Simulation summary

Q: What does r2SCAN give for an O atom (bonded to 1 In, 1 Ga and 3 Zn; 3.14 Å from the defect) at interstitial H (charge -1; as a hydroxyl; nearest metals Ga at 2.2 Å, Zn at 2.3 Å, Ga at 2.7 Å, Ga at 2.7 Å and In at 3.0 Å) in glassy InGaZnO4 (remark: not checked against measurements; a learned potential made the glass; metals trap two of the electrons, and in HSE06 such forms are almost never as stable as charge +1; without the cell's charged background, about 0.2 eV higher per unit of positive charge; with the core hole its sign may differ)?
A: The initial-state contribution to the O 1s binding energy shift from the average over O atoms in the defect-free film is -0.08 eV and the defect-induced initial-state shift in the O 1s binding energy of the same atom is -0.30 eV.